{"formula": "WMoSe2Te2", "sg": "No. 156", "case": "(0001) biaxial strain, ε = +2.25%", "xc": "PBEsol", "remark": "doubtful", "conduction-band effective mass [m_0]": 0.53}
{"formula": "rhombohedral potassium niobate", "sg": "No. 160", "case": "+2% [11-20] uniaxial strain, lateral dimensions fixed", "xc": "PBEsol", "conduction-band effective mass [m_0]": 0.62}
{"formula": "LiAuO", "sg": "No. 67", "xc": "revPBE", "conduction-band effective mass [m_0]": 0.56}
{"formula": "BC2N", "sg": "No. 17", "xc": "PBE", "conduction-band effective mass [m_0]": 0.42}
{"formula": "MgCd3S2Te2", "sg": "P3m1", "case": "on the lattice of MgZn3S2Te2", "xc": "PBEsol", "conduction-band effective mass [m_0]": 0.10}
{"formula": "GaAl6PAs6", "sg": "Cm", "xc": "r2SCAN", "remark": "doubtful", "conduction-band effective mass [m_0]": 0.33}
{"formula": "beta-lead fluoride", "case": "pressurized to 2.5 GPa", "xc": "PBEsol", "conduction-band effective mass [m_0]": 0.68}
{"formula": "ScGa2AlN4", "sg": "No. 156", "xc": "LDA", "conduction-band effective mass [m_0]": 0.24}
{"formula": "ZnAl2O4 spinel", "sg": "Fd-3m", "case": "-1.5% biaxial strain in the (001) plane", "xc": "PBE", "conduction-band effective mass [m_0]": 0.34}
{"formula": "Ti3Pt3Ge2Si", "sg": "No. 21", "xc": "PBE", "conduction-band effective mass [m_0]": 0.58}
{"formula": "MgGeO3 (magnesium metagermanate)", "sg": "No. 140", "xc": "PBE", "conduction-band effective mass [m_0]": 0.29}
{"formula": "ordered W0.5Mo0.5Se2", "sg": "No. 12", "case": "-4.5% uniaxial deformation along [010]", "xc": "PBE+D3(BJ)", "remark": "doubtful", "conduction-band effective mass [m_0]": 0.46}
{"formula": "HfSi2N4", "sg": "No. 11", "xc": "GFN1-xTB (tight binding)", "remark": "doubtful", "conduction-band effective mass [m_0]": 5.14}
{"formula": "Cd2ZnS3", "sg": "I-4m2", "case": "+3% uniaxial strain along [100], other dimensions held", "xc": "LDA", "conduction-band effective mass [m_0]": 0.13}
{"formula": "GaAlAs2", "sg": "Cm", "case": "+2% biaxial strain in the (001) plane", "xc": "PBEsol", "conduction-band effective mass [m_0]": 0.07}
{"formula": "double perovskite BYNO", "xc": "LDA", "remark": "doubtful", "conduction-band effective mass [m_0]": 0.64}
{"formula": "VOCl3", "sg": "No. 136", "case": "pressurized to 1.5 GPa", "xc": "r2SCAN+rVV10", "conduction-band effective mass [m_0]": 1.44}
{"formula": "Ba2Bi2O2Se3", "sg": "No. 12", "case": "+1.5% uniaxial deformation along [010]", "xc": "PBE", "conduction-band effective mass [m_0]": 0.33}
{"formula": "HfTi3O8", "sg": "P2/m", "case": "-1.5% biaxial strain in the (100) plane", "xc": "GFN1-xTB (tight binding)", "remark": "doubtful", "conduction-band effective mass [m_0]": 1.41}
{"formula": "Ga2BP3", "sg": "No. 9", "xc": "LDA", "conduction-band effective mass [m_0]": 0.29}
{"formula": "BSnN2Cl", "sg": "No. 119", "xc": "r2SCAN", "conduction-band effective mass [m_0]": 0.27}
{"formula": "BiPS4 (bismuth thiophosphate)", "sg": "No. 82", "xc": "LDA", "conduction-band effective mass [m_0]": 0.56}
{"formula": "BaTeF6", "sg": "Fdd2", "case": "+2% uniaxial strain along [010], other dimensions held", "xc": "r2SCAN", "remark": "doubtful", "conduction-band effective mass [m_0]": 3.79}
{"formula": "Sb2SeTe2", "case": "sheet, +1.5% uniaxial strain along a shortest lattice vector", "xc": "WC", "conduction-band effective mass [m_0]": 0.10}